{"compound": "CaBeTiPb₂", "space_group": "P4/nmm, No. 129", "method": "GGA-PBEsol", "DOS within ~0.2 eV of EF [states/eV per atom]": 0.609, "spin polarization near the Fermi level [%]": -15.14, "maximum spin magnetic moment on a single atom [Bohr magnetons]": 0.793}
{"compound": "RhNiAl₂", "space_group": "P4/mmm, No. 123", "system": "biaxial ε∥ = -1.2%, (001) plane", "method": "RPBE", "DOS within ~0.2 eV of EF [states/eV per atom]": 0.427, "mean magnitude of the group velocity on the Fermi surface [10⁵ m/s]": 4.773, "E_strained − E_unstrained [meV atom⁻¹]": 1.573, "half-trace of the in-plane stress tensor (compression negative) [GPa]": -1.831}
{"compound": "AlAg", "space_group": "Pm3̄m, No. 221", "method": "r²SCAN", "DOS within ~0.2 eV of EF [states/eV per atom]": 0.422, "mean magnitude of the group velocity on the Fermi surface [10⁵ m/s]": 8.681}
{"compound": "CuCoAl2", "space_group": "Fm-3m", "method": "GGA-PBEsol", "DOS within ~0.2 eV of EF [states/eV per atom]": 0.525, "mean magnitude of the group velocity on the Fermi surface [10⁵ m/s]": 5.426}
{"compound": "SrCaRu₂O₆", "space_group": "I4̄2m, No. 121", "system": "biaxial ε∥ = -2.4%, (001) plane", "method": "GGA-PBEsol", "DOS within ~0.2 eV of EF [states/eV per atom]": 0.537, "spin polarization near the Fermi level [%]": -13.98, "maximum spin magnetic moment on a single atom [Bohr magnetons]": 0.834, "E_strained − E_unstrained [meV atom⁻¹]": 13.76, "half-trace of the in-plane stress tensor (compression negative) [GPa]": -7.883}
{"compound": "MnHfSi", "space_group": "P6₃/mmc, No. 194", "method": "GGA-PBE", "remark": "doubtful", "DOS within ~0.2 eV of EF [states/eV per atom]": 1.011}
{"compound": "Ge₉C", "space_group": "Cm, No. 8", "method": "LDA", "DOS within ~0.2 eV of EF [states/eV per atom]": 0.069}
{"compound": "GeHg2SnO5", "space_group": "P3m1", "system": "at 4.5 GPa", "method": "WC", "DOS within ~0.2 eV of EF [states/eV per atom]": 0.156}
{"compound": "Zn₄SSe₃", "space_group": "Pmm2, No. 25", "method": "LDA", "DOS within ~0.2 eV of EF [states/eV per atom]": 0.182}
{"compound": "AuZn₂Ga₂", "space_group": "Ccc2, No. 37", "system": "biaxial ε∥ = -1.5%, (010) plane", "method": "TPSS", "remark": "doubtful: the k-mesh, or the interpolation on it, may be too coarse", "DOS within ~0.2 eV of EF [states/eV per atom]": 0.289}
{"compound": "Mo", "space_group": "Im-3m", "system": "at 8 GPa", "method": "LDA", "DOS within ~0.2 eV of EF [states/eV per atom]": 0.614, "mean magnitude of the group velocity on the Fermi surface [10⁵ m/s]": 8.256}
{"compound": "Li₂AgIn", "space_group": "F4̄3m, No. 216", "method": "LDA", "DOS within ~0.2 eV of EF [states/eV per atom]": 0.321, "mean magnitude of the group velocity on the Fermi surface [10⁵ m/s]": 10.34}
{"compound": "RuCoNiAl₆", "space_group": "P3m1, No. 156", "system": "lattice parameters set to RuCoNiSi₆ values", "method": "r²SCAN", "DOS within ~0.2 eV of EF [states/eV per atom]": 0.426}
{"compound": "TiNi2Al", "space_group": "Fm-3m", "method": "rev-vdW-DF2", "DOS within ~0.2 eV of EF [states/eV per atom]": 0.872, "mean magnitude of the group velocity on the Fermi surface [10⁵ m/s]": 3.046}
{"compound": "NbTi₃Si₄", "space_group": "Pmmm, No. 47", "method": "optB88-vdW", "DOS within ~0.2 eV of EF [states/eV per atom]": 0.583}
{"compound": "SbAgSn₂Al₂", "space_group": "P6̄m2, No. 187", "method": "LAK", "remark": "doubtful", "DOS within ~0.2 eV of EF [states/eV per atom]": 0.335}